Computed values

Formula & Space group & System & Theory & Remark & Result \\
\hline
Mn$_{5}$Ge$_{3}$ & I4/mcm, #140 & (101) face, slab: large & RPBE & - & adsorption energy of C by RPBE 1.38 eV; adsorption energy of O by RPBE -0.99 eV; adsorption energy of C less that of O by RPBE 2.37 eV \\
ThVN$_{2}$ & Pnma, #62 & (103) face & RPBE & - & adsorption energy of C by RPBE 1.91 eV \\
LaRh2As & Cmcm & (131) surface & RPBE & - & adsorption energy of C by RPBE 2.26 eV \\
TaPt$_{27}$Au$_{17}$B$_{6}$ & P3m1, #156 & (0001) face, slab: large & RPBE & relaxed again to a volume 9% larger than its try's & adsorption energy of C by RPBE 3.66 eV; adsorption energy of CH3 by RPBE 1.09 eV; adsorption energy of C less that of CH3 by RPBE 2.56 eV \\
TiSi$_{39}$C$_{40}$ & Pm, #6 & (010) face & RPBE & - & adsorption energy of C by RPBE 2.64 eV \\
TiTa$_{6}$V$_{12}$WS$_{38}$ & P1, #1 & (001) face & RPBE & relaxed again to a c axis 8% longer than its try's & adsorption energy of C by RPBE 4.13 eV \\
Rh4As3Se5 & R3 & (10-11) surface & RPBE & - & adsorption energy of C by RPBE 3.65 eV; adsorption energy of CH3 by RPBE 0.57 eV; adsorption energy of C less that of CH3 by RPBE 3.07 eV \\
NiGa2 & Fm-3m & (111) surface & RPBE & - & adsorption energy of C by RPBE 3.75 eV; adsorption energy of CH3 by RPBE 0.76 eV; adsorption energy of C less that of CH3 by RPBE 2.99 eV \\
β-ZrSi & Cmcm & - & RPBE & - & adsorption energy of C by RPBE 2.51 eV \\
TiIr$_{4}$Zn$_{3}$ & Im-3m, #229 & (110) face & RPBE & - & adsorption energy of C by RPBE 1.62 eV \\
Heusler HoPd2Sn & - & (110) surface & RPBE & - & adsorption energy of C by RPBE 2.95 eV; adsorption energy of CH3 by RPBE 0.99 eV; adsorption energy of C less that of CH3 by RPBE 1.96 eV \\
Co$_{2}$Ni$_{8}$Ge & C2/m, #12 & (112) face & RPBE & - & adsorption energy of C by RPBE 2.20 eV \\
LaPd$_{2}$Ge & Pnma, #62 & (101) face & RPBE & - & adsorption energy of C by RPBE 3.08 eV; adsorption energy of CH3 by RPBE 0.50 eV; adsorption energy of C less that of CH3 by RPBE 2.58 eV \\
NiGeSe & Pca2$_{1}$, #29 & (010) face, slab: large & RPBE & - & adsorption energy of C by RPBE 3.03 eV; adsorption energy of CH3 by RPBE 1.09 eV; adsorption energy of C less that of CH3 by RPBE 1.94 eV \\
Tb$_{2}$Pd$_{2}$Pb & P4/mbm, #127 & (201) face & RPBE & - & adsorption energy of C by RPBE 3.21 eV; adsorption energy of CH3 by RPBE 0.69 eV; adsorption energy of C less that of CH3 by RPBE 2.52 eV \\
HfTaC2 & R-3m & (10-14) surface & RPBE & - & adsorption energy of C by RPBE 3.17 eV \\
B2 FeSi & - & (110) face & RPBE & - & adsorption energy of C by RPBE 2.80 eV; adsorption energy of O by RPBE -0.18 eV; adsorption energy of C less that of O by RPBE 2.98 eV \\
ThSi & Cmcm, #63 & (010) face & RPBE & - & adsorption energy of C by RPBE 1.96 eV \\
NiGe$_{2}$ & P4/mbm, #127 & (111) face & RPBE & - & adsorption energy of C by RPBE 3.22 eV; adsorption energy of CH3 by RPBE 0.57 eV; adsorption energy of C less that of CH3 by RPBE 2.65 eV \\
Pd2GaGe & P21 & (100) surface & RPBE & - & adsorption energy of C by RPBE 3.86 eV; adsorption energy of CH3 by RPBE 0.90 eV; adsorption energy of C less that of CH3 by RPBE 2.96 eV \\
Pd$_{2}$GaSn$_{3}$ & R3m, #160 & (0001) face, slab: large & RPBE & - & adsorption energy of C by RPBE 4.35 eV; adsorption energy of CH3 by RPBE 0.87 eV; adsorption energy of C less that of CH3 by RPBE 3.48 eV \\
FeSi-type MnSi & - & (100) face, slab: large & RPBE & - & adsorption energy of C by RPBE 2.48 eV; adsorption energy of O by RPBE -0.44 eV; adsorption energy of C less that of O by RPBE 2.92 eV \\
Heusler LiIrGa$_{2}$ & - & (111) face, slab: large & RPBE & relaxed again to a volume 10% larger than its try's & adsorption energy of C by RPBE 3.39 eV; adsorption energy of CH3 by RPBE 0.70 eV; adsorption energy of C less that of CH3 by RPBE 2.69 eV \\
Pd$_{8}$InB & R-3, #148 & (0001) face & RPBE & - & adsorption energy of C by RPBE 2.64 eV; adsorption energy of CH3 by RPBE 1.08 eV; adsorption energy of C less that of CH3 by RPBE 1.56 eV \\